DFT results

r2SCAN meta-GGA run on a-InGaZnO4 (cooling rate 3 K/ps), O atom (bonded to 1 In and 3 Zn; 3.98 Å from the defect) at interstitial H (charge -1; as a hydroxyl; nearest metals Ga at 2.4 Å, Zn at 2.5 Å, Zn at 2.9 Å, Zn at 2.9 Å and Ga at 3.1 Å) (remark: such values missed their lab check; a learned potential made the glass; metals trap two of the electrons, and in HSE06 such forms are almost never as stable as charge +1) finished: ¹⁷O NMR quadrupolar coupling parameter C_Q = 2.19 MHz, EFG asymmetry parameter η = 0.14